Computed values

formula  space group  system  functional  remark  formation enthalpy [eV/atom]  experimental value
Pd3Au3Sb2  R-3m  -  DFT-PBE  -  -0.2  -
MgCd2ZnO4  P3m1  -  DFT-PBEsol  -  -1.5  -
Cd2Zn2Se2TeS  P31m  -  PBE+D3(BJ)  doubtful: it includes the strain energy of another functional's geometry  -0.6  -
AuInS2  P3m1  -  DFT-PBEsol  -  -0.2  -
TiS (titanium monosulphide)  P6_3mc  -  DFT-r2SCAN  doubtful: it includes the strain energy of another functional's geometry  -1.1  TiS (P63/mmc): formation enthalpy = -1.41 eV/atom (298 K)
VFeS2F2  Pmm2  -  rev-vdW-DF2  -  -1.4  -
GeSi9  R3m  -  PET-MAD-S 1.6 (machine-learned potential)  -  0.0  -
SnPbGe2  R3m  -  PET-OMAD-S (machine-learned potential)  -  0.2  -
Mg14CdSb  P-6m2  -  DFT-PBE  -  0.0  -
ZrCr2N3  P-3m1  -  DFT-PBEsol  -  -1.0  -
GeSiO4  C222_1  -  revPBE  doubtful: it includes the strain energy of another functional's geometry  -2.0  -
TiHf2S4Se2  P-3m1  -  optB88-vdW  doubtful: it includes the strain energy of another functional's geometry  -1.5  -
GaAl2N3  Cm  Cm order with 39% unlike pairs  DFT-PBE  doubtful: it includes the strain energy of another functional's geometry  -1.0  -
Pb2NbZrO6  P4/mmm  -  DFT-r2SCAN  -  -2.4  -
Ni2GeSi  Pmc2_1  -  DFT-PBEsol  -  -0.5  -
Cu3V2FeO6  C2/m  -  PBE+U  -  -1.7  -
TlGaS2 (thallium thiogallate)  P-6m2  -  DFT (LDA)  -  -0.4  -
MgCd2Zn3O6  Cm  -  MACE-MPA-0 (machine-learned potential)  -  -1.6  -
Au4Cu2Pd3Sb3  P3m1  -  MACE-MPA-0 (machine-learned potential)  -  0.1  -
CsLiO  P6_3/mmc  -  SCAN  -  -1.4  -
ErFeIn3Al  P-1  -  DFT-PBE  -  -0.1  -
Hf3V2N5  Immm  -  DFT-PBE  -  -1.4  -
NiCuAl2  R3m  -  PET-OMat-S (machine-learned potential)  -  -0.1  -
Ge2BiInTe5  R3m  -  rev-vdW-DF2  -  -0.2  -
Pb2MgSe2Te  Immm  -  MACE-MPA-0 (machine-learned potential)  -  -0.7  -
Hf2TaNbN4  Pmm2  -  SevenNet-0 (machine-learned potential)  -  -1.4  -
Li4CaCdSn2  R-3m  -  SevenNet-0 (machine-learned potential)  -  -0.4  -
YSc4In2N7  Cm  -  DFT (LDA)  doubtful: it includes the strain energy of another functional's geometry  -1.6  -
In2GaAlS6  Cm  -  DFT-r2SCAN  -  -0.9  -
zinc-blende SiGe  F-43m  -  rSCAN  -  0.0  -
TaCu  Pm-3m  -  revPBE  -  0.2  -
Mg4SnSiO8  C2/m  -  SevenNet-0 (machine-learned potential)  -  -2.5  -